DFT results

r²SCAN+rVV10 gives HfZrSe3Te (space group P3m1) (+1% biaxial strain in the (0001) plane) a lattice constant a of 3.859 Å, a lattice constant c of 12.64 Å, a density of 6.461 g/cm³, a mean distance to the nearest neighbour of 2.723 Å, a shortest distance from Se to its first shell of neighbours of 2.666 Å and a longest distance from Se to its first shell of neighbours of 2.708 Å.
GW (G0W0@HSE06) predicts that Ga3AlSb2As2 (space group Pmm2) has a calculated smallest direct gap of 1.083 eV.
DFT (PBEsol) gives tetragonal Al₅CuAg₄ (space group P4/mmm) (lattice fixed to that of Ru₄CuAl₅) a density of states within about 0.2 eV of the Fermi level of 0.294 states/eV per atom.
MS-B86bl gives rhombohedral PtMo₃Hf₂ (space group R3̄m) a formation energy of -0.37 eV per atom.
PET-OMat-S (machine-learned potential) predicts that rhombohedral PdV₂C (space group R3m) has a lowest optical phonon at the zone centre (negative if imaginary) of 100.6 cm⁻¹.
DFT (PBEsol) gives rhombohedral Ga₃RuCaLi (space group R3m) (biaxially strained by +1.5% in the (0001) plane, cell otherwise fixed) a density of states within about 0.2 eV of the Fermi level of 0.636 states/eV per atom and a mean in-plane stress, positive in tension of 2.517 GPa.
DFT (PBEsol) gives Pt2CuAl (space group Fm-3m) a density of states within about 0.2 eV of the Fermi level of 0.467 states/eV per atom, a mean Fermi velocity of 6.173 10⁵ m/s, a Drude plasma energy (mean over directions) of 6.793 eV, a resistivity times mean free path, ρλ (mean over directions) of 8.314 10⁻¹⁶ Ω m² and an energy relative to the I4/mmm structure of 56.10 meV/atom.
HSE06+D3(BJ) predicts that trigonal ZrWS₂Se₂ (space group P3m1) has a calculated band gap of 0.00 eV.
AM05 predicts that orthorhombic IrTi₂Si₂ (space group Immm) (remark: doubtful: the average over energy may be far from the value at the Fermi level itself, and can even change the other way) has a density of states within about 0.4 eV of the Fermi level of 0.728 states/eV per atom.
Stillinger-Weber (force field) gives rhombohedral Hg₈S₃Se₅ (space group R3m) a shear modulus (Hill average) of 20.61 GPa, a Young's modulus (Hill average) of 55.22 GPa, an elastic constant C11 of 87.81 GPa, an elastic constant C12 of 44.12 GPa, an elastic constant C13 of 40.62 GPa and an elastic constant C33 of 90.44 GPa.
r²SCAN+D3(BJ) gives Ga2SeS (space group P3m1) (+1.5% uniaxial strain along [1-100]) a mean transverse strain of -0.362 %.
PET-OMat-S (machine-learned potential) predicts that tetragonal ZnBeSi₂Sb₄ (space group I4̄) has a formation energy of 0.07 eV per atom.
TM gives monoclinic TaCu₃SeS₂Te (space group Cm) a hole mass (harmonic mean over directions) of 0.553 m_e and an energy of mixing from Cu3TaS3Te and Cu3TaSe3Te in the R3m structure of -0.381 meV/atom.
PBEsol+D3(BJ) gives orthorhombic CaS₂ (space group Immm) (lattice fixed to that of BaS₂) a calculated smallest direct gap of 1.864 eV.
SevenNet-l3i5 (machine-learned potential) predicts that open-framework Si (Si24) (space group Cmcm) (-1.6% uniaxial strain along [010]) (remark: without LO-TO splitting) has a highest zone-center phonon of 461 cm⁻¹. In experiments on unstrained Si (diamond, Fd-3m), the highest zone-centre phonon is 519.5 cm⁻¹ (Raman).
DFT (PBEsol) gives tetragonal AuRu₂Hf₃ (space group P4/mmm) (lattice fixed to that of Hf₃Ru₂Cu) (remark: without LO-TO splitting) a highest zone-center phonon of 212 cm⁻¹.